formula	space group	case	functional	remark	result
β-trisilicon tetranitride	P6₃/m	Sb-for-N substitution, charge -1, spin 1/2, on the N site with 3 Si at a mean 1.74 Å, about Cs symmetry, nucleus: N with 3 Si at 1.76 to 1.77 Å, 2.36 Å from the atom with the most spin	PBEsol on HSE06 geometries	this charge is never the stable one	¹⁴N Fermi contact hyperfine constant 3.96 MHz; dipolar hyperfine coupling T of ¹⁴N (A∥ = A_iso + 2T) 1.42 MHz; CQ(¹⁴N) -1.37 MHz; net spin within the atom's Voronoi cell 0.042 electrons
gallium mononitride	-	gallium–nitrogen divacancy, charge +1, spin 1/2, about C1 symmetry, nucleus: N with 3 Ga at 1.85 to 1.87 Å, 3.45 Å from the atom with the most spin, mean of 2 alike	HSE06	-	¹⁴N Fermi contact hyperfine constant 4.15 MHz; dipolar hyperfine coupling T of ¹⁴N (A∥ = A_iso + 2T) 1.62 MHz; CQ(¹⁴N) -1.93 MHz; quadrupolar asymmetry parameter ηQ 0.10; net spin within the atom's Voronoi cell 0.029 electrons; integrated s spin density inside the atomic PAW sphere 0.002 electrons